1. (OH + H)/Ge(100)-(2×1) with one pair on every dimer and all pairs oriented alike along the row, band of the O-H stretch of weakly hydrogen-bonded OH bonded to Ge and Hf (one mode per cell) at the reacting site after the step O-H* + HfCl4 → O-HfCl3* + HCl, slab model with a cell area of 1.3 nm²: r²SCAN+rVV10 (remark: the product may have lower forms) harmonic wavenumber 3634 cm-1, harmonic wavenumber with D in place of H 2644 cm-1
2. uncovered (0001) face of ruthenium, band of the Ni-C stretch of C bonded to Ni and O (one mode per cell) at the reacting site after the step Ni(CO)4 → Ni(CO)3* + CO*, slab model with a cell area of 1.0 nm²: r²SCAN+rVV10 (remark: such values missed their lab check in r2SCAN+rVV10; the product may have lower forms) harmonic wavenumber 504 cm-1
3. uncovered (110) face of molybdenum, band of the antisymmetric stretch of H bonded to Mo and Si (mixed with the symmetric stretch of H bonded to Mo and Si; the higher in wavenumber of 2 such; one mode per cell) at the reacting site before the step SiH2Cl* → SiH2* + Cl* (earlier: SiH2Cl2 dissociates at its bond to Cl), slab model with a cell area of 1.1 nm²: DFT-PBEsol (remark: such values missed their lab check in r2SCAN+rVV10) harmonic wavenumber 1122 cm-1
4. hexagonal lanthanum oxide (space group P-3m1), H-Si pair (H_{i}–Si_{La}), charge +2, C1 but nearly Cs symmetry, local vibrational mode: the 3rd highest of 7: RPBE at r²SCAN's lattice (remark: its lab check passed, but had no case like this; may depend on the cell's size and k-points) harmonic wavenumber 845 cm-1